{"compound": "SnTe (tin(II) telluride)", "space_group": "#63", "method": "r²SCAN+rVV10", "layer thickness between outermost atomic planes [Å]": 3.08, "stacking period per layer in the parent crystal [Å]": 6.22, "distance of closest approach between atoms of different layers [Å]": 3.94}
{"compound": "grossite (calcium dialuminate)", "system": "H_i defect", "method": "DD-RSH-CAM", "ε(1+/1−) − E_v [eV]": 5.83, "E_c − ε(1+/1−) [eV]": 2.45}
{"compound": "SmMnSi (samarium manganese silicide)", "space_group": "#129", "system": "(103)-oriented surface, top layer Si, then Sm, Mn and Si", "method": "r2SCAN", "work function [eV]": 3.3}
{"compound": "Ca5Zn4", "space_group": "C2/m", "system": "(001) surface, ending in Ca over CaZn and, on the other side, ending in CaZn over CaZn, CaZn and CaZn", "method": "r2SCAN", "mean E_surf [J/m²]": 0.63, "mean tensile surface stress averaged over in-plane directions [N/m]": 0.9}